Simulation summary

compound	space group	expt.	theory	remark	static dielectric constant
B6AsP3Sb2	P1	-	PBEsol	doubtful	11
monoclinic sodium stannate (Na₂SnO₃)	C2/c, No. 15	-	r²SCAN+D3(BJ)	-	6
rhombohedral In₆WO₁₂	R3̄, No. 148	-	PBEsol	-	40
hexagonal AlLuO₃	P6̄m2, No. 187	AlLuO3 (orthorhombic, Pnma): static permittivity = 12 (film, accumulation capacitance)	r²SCAN+D3(BJ)	-	10